Q: What does RPBE//rev-vdW-DF2 give for CH2 adsorbed on Si-terminated C54-TiSi2(111) (remark: the same calculation in rev-vdW-DF2 missed its lab check)?
A: The formation energy with CH₄(g) and H₂(g) as reference states is 1.33 eV.

Task: estimate the r2SCAN ΔSCF on r2SCAN+rVV10 geometries result for a surface Si atom (bonded to 3 Si, and to S of the adsorbate; 0.2 Å below the adsorbate-free surface's top heavy atom) beside reacted MeSH (split into CH3S (on Si) and H (on Si)) on pristine p(2×2)-reconstructed Si(100) with buckled dimers (adsorbed at a surface density of 0.85 × 10¹⁴ per cm²) (remark: its lab check passed, but had no case like this; other products may be lower).
Answer: Si 2p3/2 XPS binding energy referred to the vacuum level of the surface before adsorption and calibrated to a single measured peak 104.87 eV, Si 2p3/2 relative binding energy (substrate line set to zero) 0.63 eV, Si 2p3/2 core-level shift excluding final-state screening, relative to the same line of the substrate 0.45 eV and Si 2p3/2 XPS shift due to final-state effects, measured from the substrate's own peak 0.18 eV

Q: What does RPBE at r2SCAN's lattice give for Ge on Si's site next to P on Si's site in beta-Si3N4 (space group P63/m) (charge +1, C1 symmetry, atom: the defect's P, with 4 N as neighbours)?
A: The largest wavenumber from the one-atom partial Hessian (rest of the lattice frozen) is 643 1/cm.

Task: estimate the rev-vdW-DF2//r2SCAN+rVV10 result for the reaction SiMe3(NMe2) → SiC4H12N* + CH3* (SiMe3(NMe2) = (dimethylamino)trimethylsilane) on bare WC(0001), ending in W (slab cell with a surface area of 0.88 nm²) (remark: r2SCAN+rVV10 missed its lab check on barriers).
Answer: ETS relative to the separated reactants -0.56 eV

Task: estimate the r2SCAN+rVV10 on rescaled r2SCAN geometries result for an I interstitial (Iᵢ) in cubic Cu (space group Fm3̄m) (most stable site, I takes a site of Cu and pushes that atom out, I next to 13 Cu, host Cu displaced off the lattice sites, I taken from I2 gas) (remark: not checked against measurements; the small cell strains the interstitial, raising its energy).
Answer: energy of solution ΔE_sol (ZPE not included) 6.34 eV and solution energy including r2SCAN zero-point energy 6.35 eV

Q: What does r²SCAN give for Ta at the Σ3 (110) twist grain boundary in bcc Mo (substituting on the most open Mo site, one solute atom per 0.84 nm²) (remark: this method missed its lab check)?
A: The solute segregation energy, referenced to a substitutional site in bulk Mo (negative values favour segregation) is 0.07 eV.

Task: estimate the HISS result for an O vacancy holding one H in amorphous In-Ga oxide (In:Ga = 1:5) (mean over sites) (remark: a learned potential made the glass; not checked against measurements).
Answer: insertion energy per H into the vacancy from H₂ gas, empty charge state 0, filled charge state +1, EF = CBM (negative means favourable) 0.23 eV and insertion energy per H into the vacancy from H₂ gas, empty charge state +2, filled charge state +1, EF = CBM (negative means favourable) -1.42 eV

Task: estimate the PBEsol result for a 6-atom Rh cluster on bare GaN(10-10) (lowest form found, unreacted with the surface) (remark: the same calculation in r2SCAN+rVV10 missed its lab check; a larger cell may hold a lower, longer shape; the flat form isn't level).
Answer: Eb/n relative to isolated adatoms (positive = attractive) 1.27 eV, ΔE for detaching one adatom to infinite separation on the surface 1.84 eV, per-atom energy with the bulk metal as zero 1.65 eV, per-atom atomization energy of the supported cluster, to free atoms and the bare surface 5.02 eV, reaction energy for dissociation into adsorbed fragments of 4 and 2 atoms 2.01 eV and reaction energy for dissociation into adsorbed fragments of 3 and 3 atoms 2.13 eV